formula, theory, remark, Cahill-Pohl minimum thermal conductivity at 300 K [W/(m K)], Cahill-Pohl minimum thermal conductivity at high temperature [W/(m K)], longitudinal speed of sound [km/s], transverse speed of sound [km/s]
ITO glass (Sn:In = 56:44), r2SCAN+rVV10, a learned potential made the glass, 0.95, 1.1, 5.24, 2.67
"Ge-Se-In glass (38 at.% Se and 16 at.% In, balance Ge)", r2SCAN+rVV10, a learned potential made the glass; its conductivities tend to be high, 0.43, 0.45, 3.34, 1.83
"As-Ge-Se-Te glass (28 at.% Ge, 25 at.% Se and 16 at.% Te, balance As)", r2SCAN+rVV10, a learned potential made the glass; its conductivities tend to be high, 0.31, 0.32, 2.57, 1.42
ITO glass (In:Sn = 60:40), r2SCAN+rVV10, a learned potential made the glass, 0.93, 1.0, 5.14, 2.59
amorphous Hf48Y25La18Al9 oxide, r2SCAN+rVV10, a learned potential made the glass, 0.87, 0.96, 4.76, 2.51
amorphous As26Se43S31, r2SCAN+rVV10, a learned potential made the glass; its conductivities tend to be high, 0.27, 0.27, 2.23, 1.18
Si26La14O34.2N25.8 glass, r2SCAN+rVV10, a learned potential made the glass, 1.0, 1.1, 5.71, 3.04
"Si:H glass (21 at.% H, mass density 2.191 g cm⁻³)", r2SCAN+rVV10, a learned potential made the glass, 1.1, 1.3, 7.35, 4.14
tantalum niobium silicon oxide glass (Ta0.64Nb0.27Si0.09O2.455), r2SCAN+rVV10, a learned potential made the glass, 0.78, 0.85, 4.16, 2.33
"Se-Te-Sb-Ge glass (22 at.% Te, 19 at.% Sb and 16 at.% Ge, balance Se)", r2SCAN+rVV10, a learned potential made the glass; its conductivities tend to be high, 0.24, 0.25, 2.17, 1.16
amorphous C76H24 at 2.646 g/cm³, r2SCAN+rVV10, a learned potential made the glass; the glass is under strong stress, 2.0, 5.2, 14.1, 8.32
amorphous Ag10Se90, r2SCAN+rVV10, a learned potential made the glass; its conductivities tend to be high, 0.27, 0.28, 2.24, 1.16
SiN1.333 glass, r2SCAN+rVV10, a learned potential made the glass, 1.6, 2.5, 10.2, 5.96
"Ge-Se-Ga glass (35 at.% Se and 25 at.% Ga, balance Ge)", r2SCAN+rVV10, a learned potential made the glass; its conductivities tend to be high, 0.52, 0.54, 3.80, 2.19
amorphous Hf75Al25 oxide, r2SCAN+rVV10, a learned potential made the glass, 0.97, 1.1, 5.02, 2.64
"Se-Te-Sb-Ge glass (27 at.% Te, 22 at.% Sb and 20 at.% Ge, balance Se)", r2SCAN+rVV10, a learned potential made the glass; its conductivities tend to be high, 0.27, 0.27, 2.34, 1.27
amorphous Zn42Zr30In28 oxide, r2SCAN+rVV10, a learned potential made the glass, 0.96, 1.1, 5.30, 2.66
"As-Te-Se glass (29 at.% Te and 26 at.% Se, balance As)", r2SCAN+rVV10, a learned potential made the glass; its conductivities tend to be high, 0.26, 0.26, 2.24, 1.18
boron aluminum silicon oxide glass (B0.47Al0.33Si0.2O1.6), r2SCAN+rVV10, a learned potential made the glass, 1.1, 1.2, 5.60, 3.27
"S-Ge glass (17 at.% Ge, balance S)", r2SCAN+rVV10, a learned potential made the glass; its conductivities tend to be high, 0.31, 0.31, 2.44, 1.35
amorphous Si68Al18Ca14 oxynitride with 25% N, r2SCAN+rVV10, a learned potential made the glass, 1.3, 1.6, 7.35, 4.15
"S-Se-Ga-Te glass (27 at.% Se, 22 at.% Ga and 21 at.% Te, balance S)", r2SCAN+rVV10, a learned potential made the glass; its conductivities tend to be high, 0.32, 0.33, 2.60, 1.44
amorphous Hf36Si26Nb23Y15 oxide, r2SCAN+rVV10, a learned potential made the glass, 0.90, 0.99, 4.75, 2.54
amorphous Si89B11 at 2.244 g/cm³, r2SCAN+rVV10, a learned potential made the glass, 1.1, 1.3, 7.78, 4.56